Relaxed structures from a DFT study of these cases:
- the reaction Sc(CF3COO)* + CF3COOH(g) → Sc(CF3COO)2* + H* (on O) at a top Sc atom (originally bonded to 5 O) on bare bixbyite Sc2O3(111)
- a top Sc atom (originally bonded to 5 O) carrying 1 CF3COO (the surface has 1 H on its O atoms) on bare bixbyite Sc2O3(111)
- a top Sc atom (originally bonded to 5 O) carrying 2 CF3COO (the surface has 2 H on its O atoms) on bare bixbyite Sc2O3(111)

They can include metastable forms and reference structures, such as a clean host or a free molecule. Learned potentials proposed many of the starting structures, and made any amorphous part.

A slab (C4F6H2O76Sc48), relaxed in r2SCAN+rVV10 with the first 34 atoms held:
136
Lattice="13.8763 0 0 6.9381 12.0172 0 0 0 27.5" pbc="T T F"
O 6.898 2.085 6
O 8.621 4.931 6
O 5.295 5.001 6
O 10.243 1.831 6.31
O 3.403 2.231 6.31
O 7.169 7.955 6.31
O 14.059 1.939 6.417
O 8.526 10.889 6.417
O 19.044 11.206 6.417
O 15.714 4.765 6.463
O 10.146 8.044 6.463
O 15.769 11.226 6.463
Sc 6.938 4.006 6.726
Sc 1.949 0.896 6.787
Sc 12.126 1.24 6.786
Sc 6.74 9.881 6.786
Sc 5.207 1.409 6.898
Sc 10.053 3.804 6.898
Sc 5.555 6.804 6.898
Sc 8.414 1.132 7.011
Sc 13.979 3.92 7.026
Sc 3.711 4.165 7.011
Sc 8.689 6.721 7.011
Sc 10.282 9.968 7.026
Sc 17.368 10.146 7.026
O 13.538 6.071 7.293
Sc 15.597 6.64 7.262
Sc 11.828 7.207 7.261
O 15.726 8.689 7.293
O 12.365 9.275 7.293
Sc 14.204 10.188 7.261
O 12.027 3.328 7.557
O 18.856 8.752 7.557
O 10.745 11.954 7.557
O 6.602 0.075 7.736
O 10.515 5.683 7.723
O 3.708 6.249 7.739
O 5.376 3.08 8
O 8.513 3.11 7.968
O 6.913 5.828 7.989
O 12.21 0.876 8.816
O 1.576 1.007 8.793
O 7.002 10.164 8.789
O 10.17 9.761 9.031
O 14.208 3.905 9.051
O 17.248 10.352 9.066
O 8.833 0.716 9.218
O 3.16 3.996 9.197
O 8.836 7.311 9.168
O 15.42 6.76 9.276
O 12.057 7.3 9.267
O 14.177 9.944 9.273
Sc 12.324 2.877 9.61
Sc 13.562 5.856 9.582
Sc 15.88 8.812 9.618
Sc 19.043 9.319 9.565
Sc 12.186 9.365 9.567
Sc 10.2 11.85 9.559
Sc 10.408 6.037 9.748
Sc 6.958 0.011 9.796
Sc 3.474 5.967 9.758
Sc 20.794 12.01 9.807
Sc 8.627 2.683 9.94
Sc 7.25 6.171 9.932
Sc 1.783 2.719 9.957
Sc 4.986 3.167 9.977
Sc 8.421 9.131 9.997
Sc 10.627 0.203 10.118
O 8.791 4.801 10.19
O 6.63 1.994 10.315
O 5.402 5.216 10.296
O 17.675 7.966 10.336
O 11.979 4.757 10.372
O 11.993 11.273 10.369
O 3.593 1.665 10.512
O 6.592 8.112 10.521
O 10.59 2.248 10.587
O 13.789 1.85 10.85
O 19.254 11.038 10.836
O 8.604 11.142 10.774
O 12.276 8.87 11.538
O 13.959 6.16 11.571
O 15.434 8.863 11.596
O 17.079 5.741 11.837
O 10.338 6.368 11.787
O 14.269 11.842 11.812
O 8.348 2.975 12.007
O 2 3.266 12.003
O 8.793 8.675 11.998
O 10.189 0.096 12.182
Sc 8.98 4.896 12.221
O 7.268 5.983 12.234
O 5.116 3.3 12.326
Sc 5.252 5.334 12.306
Sc 17.171 7.816 12.385
Sc 6.724 1.741 12.474
Sc 3.561 1.846 12.523
Sc 12.09 5.248 12.531
Sc 6.837 8.089 12.529
Sc 12.411 10.851 12.518
Sc 15.255 5.128 12.632
Sc 13.8 8.04 12.707
Sc 10.75 8.194 12.675
Sc 9.944 2.061 12.844
Sc 14.301 2.172 12.757
Sc 8.719 10.752 12.771
Sc 15.628 10.645 12.853
Sc 18.847 10.996 12.92
O 17.486 9.64 13.032
O 5.076 0.728 13.091
O 1.881 0.792 13.104
O 10.597 3.979 13.066
O 5.101 7.213 13.085
O 6.795 10.057 13.166
O 10.588 10.155 13.246
O 13.667 4.038 13.262
O 12.205 7.048 13.529
O 13.866 9.846 13.548
O 12.545 1.189 13.615
O 15.523 6.979 13.73
O 8.183 1.538 13.969
H 8.222 0.947 14.729
C 12.062 1.688 14.7
H 15.549 7.145 14.678
O 10.878 1.9 14.908
O 16.13 11.096 14.941
O 18.378 11.158 15.074
F 14.34 2.053 15.311
C 17.227 11.086 15.544
C 13.07 2.059 15.814
F 12.83 3.265 16.302
F 13.031 1.172 16.801
C 17.097 10.969 17.082
F 16.5 9.806 17.4
F 16.339 11.966 17.561
F 18.276 11.01 17.701

A slab (C4F6H2O76Sc48), relaxed in r2SCAN+rVV10 with the first 34 atoms held:
136
Lattice="13.8763 0 0 6.9381 12.0172 0 0 0 27.5" pbc="T T F"
O 6.898 2.085 6
O 8.621 4.931 6
O 5.295 5.001 6
O 10.243 1.831 6.31
O 3.403 2.231 6.31
O 7.169 7.955 6.31
O 14.059 1.939 6.417
O 8.526 10.889 6.417
O 19.044 11.206 6.417
O 15.714 4.765 6.463
O 10.146 8.044 6.463
O 15.769 11.226 6.463
Sc 6.938 4.006 6.726
Sc 1.949 0.896 6.787
Sc 12.126 1.24 6.786
Sc 6.74 9.881 6.786
Sc 5.207 1.409 6.898
Sc 10.053 3.804 6.898
Sc 5.555 6.804 6.898
Sc 8.414 1.132 7.011
Sc 13.979 3.92 7.026
Sc 3.711 4.165 7.011
Sc 8.689 6.721 7.011
Sc 10.282 9.968 7.026
Sc 17.368 10.146 7.026
O 13.538 6.071 7.293
Sc 15.597 6.64 7.262
Sc 11.828 7.207 7.261
O 15.726 8.689 7.293
O 12.365 9.275 7.293
Sc 14.204 10.188 7.261
O 12.027 3.328 7.557
O 18.856 8.752 7.557
O 10.745 11.954 7.557
O 6.601 0.074 7.732
O 10.514 5.683 7.725
O 3.709 6.249 7.739
O 5.375 3.08 8.001
O 8.513 3.113 7.967
O 6.914 5.828 7.99
O 12.21 0.88 8.816
O 1.574 1.01 8.795
O 7.001 10.163 8.788
O 10.169 9.76 9.029
O 14.206 3.904 9.056
O 17.246 10.35 9.062
O 8.834 0.721 9.21
O 3.157 3.997 9.205
O 8.837 7.31 9.17
O 15.421 6.762 9.275
O 12.056 7.299 9.267
O 14.176 9.944 9.273
Sc 12.335 2.877 9.616
Sc 13.56 5.858 9.584
Sc 15.879 8.812 9.619
Sc 19.046 9.317 9.563
Sc 12.184 9.366 9.565
Sc 10.197 11.852 9.559
Sc 6.956 0.011 9.791
Sc 3.475 5.968 9.759
Sc 10.407 6.035 9.751
Sc 20.795 12.014 9.813
Sc 8.625 2.685 9.938
Sc 7.252 6.17 9.934
Sc 1.78 2.717 9.972
Sc 4.986 3.169 9.979
Sc 8.419 9.131 9.996
Sc 10.625 0.191 10.098
O 8.791 4.799 10.195
O 6.636 1.997 10.313
O 5.403 5.22 10.295
O 17.675 7.97 10.341
O 11.977 4.754 10.378
O 11.99 11.276 10.363
O 3.594 1.668 10.513
O 6.592 8.112 10.522
O 10.597 2.241 10.608
O 19.25 11.035 10.83
O 8.602 11.134 10.767
O 13.785 1.845 10.862
O 12.27 8.872 11.535
O 13.958 6.183 11.563
O 15.441 8.877 11.6
O 17.084 5.748 11.837
O 10.333 6.363 11.794
O 14.261 11.835 11.799
O 8.372 2.966 12.002
O 1.996 3.265 12.021
O 8.786 8.675 12.002
O 10.171 0.065 12.14
Sc 8.979 4.891 12.232
O 7.27 5.984 12.239
O 5.129 3.304 12.321
Sc 5.253 5.337 12.306
Sc 17.174 7.822 12.39
Sc 6.743 1.735 12.466
Sc 3.567 1.847 12.525
Sc 12.089 5.253 12.539
Sc 6.833 8.099 12.53
Sc 12.404 10.856 12.514
Sc 15.254 5.141 12.626
Sc 13.796 8.045 12.705
Sc 10.745 8.196 12.674
Sc 10.011 2.055 12.782
Sc 14.3 2.179 12.792
Sc 15.616 10.647 12.849
Sc 8.716 10.757 12.768
Sc 18.821 11.007 12.909
O 5.091 0.735 13.094
O 1.894 0.783 13.06
O 10.593 3.979 13.113
O 5.103 7.218 13.087
O 17.489 9.642 13.068
O 13.668 4.073 13.233
O 6.78 10.079 13.16
O 10.585 10.158 13.243
O 12.166 1.44 13.549
O 12.203 7.056 13.531
O 13.857 9.854 13.544
O 15.523 6.99 13.727
O 8.241 1.482 13.925
H 8.24 0.886 14.681
C 12.622 1.756 14.718
H 15.552 7.154 14.675
O 13.815 1.776 14.991
O 16.11 11.055 14.964
O 18.345 11.314 15.044
F 10.356 2.057 15.394
C 17.22 11.091 15.537
C 11.638 2.249 15.794
F 11.811 3.551 16.001
F 11.81 1.606 16.941
C 17.155 10.821 17.061
F 16.606 9.613 17.28
F 18.353 10.838 17.639
F 16.383 11.739 17.662

A slab (C4F6H2O76Sc48), relaxed in r2SCAN+rVV10 with the first 34 atoms held:
136
Lattice="13.8763 0 0 6.9381 12.0172 0 0 0 27.5" pbc="T T F"
O 6.898 2.085 6
O 8.621 4.931 6
O 5.295 5.001 6
O 10.243 1.831 6.31
O 3.403 2.231 6.31
O 7.169 7.955 6.31
O 14.059 1.939 6.417
O 8.526 10.889 6.417
O 19.044 11.206 6.417
O 15.714 4.765 6.463
O 10.146 8.044 6.463
O 15.769 11.226 6.463
Sc 6.938 4.006 6.726
Sc 1.949 0.896 6.787
Sc 12.126 1.24 6.786
Sc 6.74 9.881 6.786
Sc 5.207 1.409 6.898
Sc 10.053 3.804 6.898
Sc 5.555 6.804 6.898
Sc 8.414 1.132 7.011
Sc 13.979 3.92 7.026
Sc 3.711 4.165 7.011
Sc 8.689 6.721 7.011
Sc 10.282 9.968 7.026
Sc 17.368 10.146 7.026
O 13.538 6.071 7.293
Sc 15.597 6.64 7.262
Sc 11.828 7.207 7.261
O 15.726 8.689 7.293
O 12.365 9.275 7.293
Sc 14.204 10.188 7.261
O 12.027 3.328 7.557
O 18.856 8.752 7.557
O 10.745 11.954 7.557
O 6.606 0.079 7.74
O 10.511 5.683 7.718
O 3.709 6.254 7.724
O 5.38 3.077 7.999
O 8.517 3.106 7.972
O 6.914 5.827 7.986
O 12.198 0.866 8.826
O 1.572 1.004 8.795
O 6.995 10.166 8.794
O 10.168 9.764 9.036
O 14.204 3.901 9.053
O 17.259 10.354 9.066
O 8.839 0.714 9.23
O 3.165 3.996 9.181
O 8.831 7.315 9.165
O 15.422 6.768 9.28
O 12.045 7.302 9.263
O 14.178 9.947 9.276
Sc 12.328 2.877 9.615
Sc 13.551 5.86 9.582
Sc 15.887 8.829 9.632
Sc 19.042 9.3 9.558
Sc 12.191 9.36 9.586
Sc 10.2 11.852 9.56
Sc 3.484 5.97 9.739
Sc 10.404 6.039 9.742
Sc 6.953 0.013 9.795
Sc 13.865 -0.001 9.802
Sc 8.626 2.682 9.946
Sc 7.251 6.169 9.927
Sc 1.79 2.732 9.965
Sc 4.987 3.168 9.974
Sc 8.422 9.133 10.004
Sc 10.621 0.191 10.127
O 8.786 4.8 10.192
O 6.636 1.999 10.316
O 11.953 4.745 10.35
O 5.415 5.213 10.285
O 17.667 7.963 10.336
O 11.995 11.283 10.366
O 3.594 1.668 10.51
O 6.589 8.109 10.521
O 10.592 2.221 10.63
O 13.787 1.846 10.848
O 8.598 11.145 10.781
O 19.254 11.021 10.871
O 13.891 6.19 11.539
O 12.297 8.881 11.546
O 15.527 9.008 11.628
O 17.103 5.701 11.788
O 10.331 6.38 11.779
O 14.268 11.862 11.82
O 8.355 2.978 12.009
O 2.012 3.272 12.002
O 8.779 8.685 12.008
O 10.22 0.039 12.226
Sc 8.978 4.908 12.222
O 7.262 5.993 12.24
O 5.129 3.302 12.324
Sc 5.247 5.334 12.299
Sc 17.068 7.697 12.399
Sc 6.716 1.761 12.48
Sc 3.554 1.855 12.526
Sc 12.092 5.268 12.519
Sc 6.826 8.076 12.524
Sc 12.398 10.85 12.518
Sc 15.24 5.212 12.642
Sc 14.317 2.217 12.746
Sc 10.773 8.199 12.664
Sc 9.963 2.084 12.832
Sc 13.871 8.002 12.809
Sc 8.723 10.76 12.78
Sc 15.547 10.697 12.891
Sc 18.926 11.08 12.909
O 5.077 0.737 13.09
O 1.88 0.796 13.113
O 10.585 3.987 13.066
O 5.072 7.219 13.08
O 13.636 4.057 13.208
O 6.773 10.059 13.196
O 10.582 10.165 13.243
O 17.542 9.559 13.278
O 15.521 6.985 13.53
O 12.199 7.056 13.54
O 12.631 1.093 13.616
O 13.848 9.883 13.573
O 8.203 1.546 13.967
H 17.802 9.315 14.177
C 12.168 1.588 14.723
H 8.204 0.999 14.759
O 11.017 1.939 14.897
O 16.091 11.176 14.976
O 18.338 11.2 15.125
F 14.343 2.327 15.292
C 17.176 11.313 15.577
C 13.233 1.735 15.84
F 13.627 0.555 16.298
F 12.818 2.49 16.835
C 17.029 11.643 17.084
F 9.115 0.522 17.275
F 11.215 0.117 17.608
F 16.709 10.526 17.757
